Crystal  Symmetry  Method  Lowest optic-mode frequency ω_opt,min [1/cm]  Highest Γ-point phonon frequency including LO–TO splitting [1/cm]
NiSi3P4  I-42m  r2SCAN+rVV10  146  522
Ba2HfTe2Se2  Pbam  r2SCAN+rVV10  31  210